Q: What does MACE-MPA-0 (machine-learned potential) give for C14 HfAl2 in P63/mmc (+3% biaxial strain in the (0001) plane)?
A: The ΔE vs. the undeformed cell is 25.40 meV atom⁻¹ and the average of the two in-plane principal stresses (tension taken as positive) is 7.279 GPa.

Task: estimate the MACE-MPA-0 (machine-learned potential) result for Sr3Ru2SnO9 in Cmmm (+0.75% biaxial strain in the (001) plane).
Answer: ΔE vs. the undeformed cell 1.125 meV atom⁻¹ and average of the two in-plane principal stresses (tension taken as positive) 1.812 GPa

Q: What does GFN1-xTB (tight binding) give for Al4P2AsSb in Cm (+3% uniaxial strain along [010], other dimensions held)?
A: The ΔE vs. the undeformed cell is 6.957 meV atom⁻¹ and the uniaxial stress (tension positive) is 3.230 GPa.

Q: What does MACE-MPA-0 (machine-learned potential) give for C15 SrIr2 (+2% biaxial strain in the (001) plane, other dimensions held)?
A: The ΔE vs. the undeformed cell is 15.36 meV atom⁻¹ and the average of the two in-plane principal stresses (tension taken as positive) is 6.015 GPa.

Q: What does DFT-LDA give for SnSiO4 in Cmmm (-0.5% biaxial strain in the (001) plane)?
A: The ΔE vs. the undeformed cell is 0.675 meV atom⁻¹ and the average of the two in-plane principal stresses (tension taken as positive) is -2.272 GPa.

Task: estimate the MS2 result for sphalerite (zinc sulfide) (+0.75% uniaxial strain along [111]).
Answer: ΔE vs. the undeformed cell 0.355 meV atom⁻¹ and uniaxial stress (tension positive) 0.891 GPa

Q: What does DFT (PBE) give for hcp copper (+2% biaxial strain in the (0001) plane, other dimensions held) (remark: doubtful)?
A: The ΔE vs. the undeformed cell is 9.499 meV atom⁻¹.

Q: What does optB88-vdW give for CsRbCu2Hf2N4 in I-42m (+1.5% biaxial strain in the (001) plane)?
A: The ΔE vs. the undeformed cell is 5.641 meV atom⁻¹ and the average of the two in-plane principal stresses (tension taken as positive) is 3.057 GPa.

Q: What does PET-MAD-S 1.6 (machine-learned potential) give for TaW7 in C2/m (-1.5% biaxial strain in the (001) plane)?
A: The ΔE vs. the undeformed cell is 9.002 meV atom⁻¹ and the average of the two in-plane principal stresses (tension taken as positive) is -6.087 GPa.

Task: estimate the revTPSS result for InGaAs2 in P3m1 (-1% biaxial strain in the (0001) plane).
Answer: ΔE vs. the undeformed cell 2.202 meV atom⁻¹ and average of the two in-plane principal stresses (tension taken as positive) -1.288 GPa

Q: What does SevenNet-0 (machine-learned potential) give for Sn2GeSi3N8 in Pm (+2.4% uniaxial strain along [001], other dimensions held)?
A: The ΔE vs. the undeformed cell is 4.807 meV atom⁻¹ and the uniaxial stress (tension positive) is 5.089 GPa.

Q: What does DFT (PBEsol) give for In2GaAl3N6 in Cm (-1.5% biaxial strain in the (001) plane)?
A: The ΔE vs. the undeformed cell is 5.554 meV atom⁻¹ and the average of the two in-plane principal stresses (tension taken as positive) is -4.849 GPa.